DFT results

| compound | space group | system | functional | remark | result |
|---|---|---|---|---|---|
| InP | - | (110)-oriented film, about 13 Å thick | WC | - | CBM depth below vacuum 4.30 eV |
| ordered Hf$_{0.25}$Zr$_{0.25}$Ti$_{0.5}$GeSi | #5 | - | GGA-PBEsol | - | V/N 15.8 A^3/atom |
| T2-MgAl$_{2}$C$_{2}$ | - | P$_\text{C}$, 8.33% P | GGA-PBEsol | - | computed widest band gap in the vicinity of the Fermi level 1.565 eV; computed occupied-unoccupied gap 0.000 eV |
| ordered Hf$_{0.5}$Ti$_{0.5}$Si(100) slab | #31 | 7.4 Å film | vdW-DF-cx | - | work function Φ 3.60 eV |
| InGaAlAs3 | P3m1 | Mg substituting for In, 1 in 4 | GGA-PBE | - | computed occupied-unoccupied gap 0.000 eV; computed widest band gap in the vicinity of the Fermi level 0.464 eV |
| SnCuO$_{2}$ | #8 | - | r2SCAN+rVV10 | - | formation energy from the elements -0.91 eV per atom |
| HfS2 | - | neutral Hf vacancy in a sheet, 36-atom cell | GGA-PBE | doubtful: the moment doesn't fit the electron count, so bands are partly filled on this k-mesh | computed widest band gap in the vicinity of the Fermi level 1.282 eV; computed occupied-unoccupied gap 0.000 eV |
| Li$_{2}$BaSi(100) slab | #59 | 4.7 Å film | GGA-PBE | - | computed band gap 0.15 eV |
| ordered Hf$_{0.6}$Zr$_{0.4}$N | #12 | Nb$_\text{Zr}$, 1 in 6 | GGA-PBEsol | - | density of electronic states g(E) within roughly 0.4 eV on either side of the Fermi level 0.325 states/eV per atom |
| ScAlO$_{3}$ | #148 | neutral V$_\text{O}$, 40-atom cell | DFT-LDA | - | mean outward relaxation of the nearest neighbours around the defect -0.011 Å; maximum host-atom displacement Δr$_{max}$ 0.049 Å |
| InGaS2 | P63mc | sheet, 1 layer | r2SCAN+D3(BJ) | - | computed band gap 2.43 eV |
| AgInI$_{4}$ | #10 | free-standing 2D crystal, 1 layer | HSE06@PBE | - | computed band gap 1.63 eV |